[DFT-PBEsol] h-WO3 (P6/mmm), under biaxial strain of -3% in the (10-10) plane, other dimensions fixed: mean distance to the nearest neighbour = 1.867 Å, shortest distance from O to its first shell of neighbours = 1.847 Å, longest distance from O to its first shell of neighbours = 1.898 Å
[DFT (LDA)] CoNiSi2 (Pmn21), [001], [010] shear strain component = +3.38%: mean distance to the nearest neighbour = 2.234 Å, shortest distance from Co to its first shell of neighbours = 2.221 Å, longest distance from Co to its first shell of neighbours = 2.701 Å
[DFT-PBE] ScTaO4 (P-4m2), keeping the YTaO4 lattice: mean distance to the nearest neighbour = 2.035 Å, mean distance from the Sc site to its 4 nearest neighbours = 2.082 Å
[DFT-PBE] YLuO3 (R32), under biaxial strain of +2% in the (11-20) plane, other dimensions fixed: mean distance to the nearest neighbour = 2.247 Å, shortest distance from O to its first shell of neighbours = 2.234 Å, longest distance from O to its first shell of neighbours = 2.408 Å
[DFT-PBEsol] H4FeO2Cl2 (C2/m), +1.5% biaxial strain in the (010) plane, other dimensions held: mean distance to the nearest neighbour = 1.368 Å, shortest distance from Cl to its first shell of neighbours = 2.167 Å, longest distance from Cl to its first shell of neighbours = 2.167 Å
[DFT-PBEsol] CoNiGeSi (Pm), [001], [010] shear strain component = +2.25%: mean distance to the nearest neighbour = 2.282 Å, shortest distance from Si to its first shell of neighbours = 2.237 Å, longest distance from Si to its first shell of neighbours = 2.795 Å
[PBE+D3(BJ)] InGaSeTe (R3m), under biaxial strain of +2.4% in the (0001) plane, other dimensions fixed: mean distance to the nearest neighbour = 2.669 Å, shortest distance from Ga to its first shell of neighbours = 2.637 Å, longest distance from Ga to its first shell of neighbours = 2.707 Å
[DFT-PBEsol] CaMg2Sb2 (P-3m1), under biaxial strain of +1.5% in the (0001) plane, other dimensions fixed: mean distance to the nearest neighbour = 2.953 Å, shortest distance from Mg to its first shell of neighbours = 2.875 Å, longest distance from Mg to its first shell of neighbours = 2.920 Å
[DFT-PBE] BaCoCO2 (P4/mmm), keeping the SrCoCO2 lattice: mean distance to the nearest neighbour = 2.070 Å, mean distance from the Ba site to its 12 nearest neighbours = 2.772 Å
[DFT-PBEsol] ordered W0.75Mo0.25O3 (P4), under biaxial strain of -3% in the (100) plane, other dimensions fixed: mean distance to the nearest neighbour = 1.817 Å, shortest distance from Mo to its first shell of neighbours = 1.733 Å, longest distance from Mo to its first shell of neighbours = 1.893 Å
[PBE+D3(BJ)] H4InNF4 (I4/mcm), on the lattice of H4GaNF4: mean distance to the nearest neighbour = 1.526 Å, mean distance from the In site to its 6 nearest neighbours = 2.025 Å
[DFT-PBE] ScIn2GaO6 (R3), under biaxial strain of +2% in the (0001) plane, other dimensions fixed: mean distance to the nearest neighbour = 2.102 Å, shortest distance from In to its first shell of neighbours = 2.158 Å, longest distance from In to its first shell of neighbours = 2.358 Å
[DFT-PBE] Sc2Ag5Al (R-3m), keeping the La2Ag5Al lattice: mean distance to the nearest neighbour = 2.935 Å, mean distance from the Sc site to its 14 nearest neighbours = 3.305 Å
[DFT-PBEsol] MoSb2 (Pnnm), keeping the CrSb2 lattice: mean distance to the nearest neighbour = 2.645 Å, mean distance from the Mo site to its 6 nearest neighbours = 2.652 Å
[DFT-PBEsol] ScPb2AsO6 (P4/mmm), keeping the LuPb2AsO6 lattice: mean distance to the nearest neighbour = 2.117 Å, mean distance from the Sc site to its 6 nearest neighbours = 2.098 Å
[DFT-PBEsol] Ta3Nb3V2N8 (P3m1), under biaxial strain of -2.4% in the (0001) plane, other dimensions fixed: mean distance to the nearest neighbour = 2.135 Å, shortest distance from N to its first shell of neighbours = 2.067 Å, longest distance from N to its first shell of neighbours = 2.179 Å
[PBE+D3(BJ)] TiSn2S5Se (P3m1), uniaxially strained by +2.25% along [0001], zero transverse strain: mean distance to the nearest neighbour = 2.540 Å, shortest distance from Ti to its first shell of neighbours = 2.437 Å, longest distance from Ti to its first shell of neighbours = 2.601 Å
[DFT-PBE] In6Al2N7As (Cm), [001], [010] shear strain component = +3.38%: mean distance to the nearest neighbour = 2.097 Å, shortest distance from As to its first shell of neighbours = 2.500 Å, longest distance from As to its first shell of neighbours = 2.569 Å
[DFT (LDA)] TiSSe, sheet: mean distance to the nearest neighbour = 2.421 Å, height between the outermost atoms = 2.966 Å, lattice constant a = 3.371 Å, mean distance from the Ti site to its 6 nearest neighbours = 2.449 Å
[DFT-r2SCAN] Sb2STe2, isolated sheet, both in-plane lattice constants changed by +2.4%: mean distance to the nearest neighbour = 2.688 Å, height between the outermost atoms = 7.011 Å, shortest distance from S to its first shell of neighbours = 2.448 Å, longest distance from S to its first shell of neighbours = 2.448 Å
[DFT-PBEsol] BaNi2PAs (I4mm), under biaxial strain of +1% in the (001) plane, other dimensions fixed: mean distance to the nearest neighbour = 2.486 Å, shortest distance from Ni to its first shell of neighbours = 2.233 Å, longest distance from Ni to its first shell of neighbours = 2.341 Å
[DFT-PBEsol] Ca3ZnO4 (P4/mmm), on the lattice of Ca3CdO4: mean distance to the nearest neighbour = 2.247 Å, mean distance from the Zn site to its 6 nearest neighbours = 2.316 Å
[DFT-PBE] CeLaTa2Se2 (P4mm), keeping the CeLaTa2Te2 lattice: mean distance to the nearest neighbour = 2.968 Å, mean distance from the Se site to its first shell of neighbours = 3.027 Å
[DFT-r2SCAN] SnO, isolated sheet, both in-plane lattice constants changed by -1.2%: mean distance to the nearest neighbour = 2.209 Å, height between the outermost atoms = 2.370 Å, shortest distance from O to its first shell of neighbours = 2.209 Å, longest distance from O to its first shell of neighbours = 2.209 Å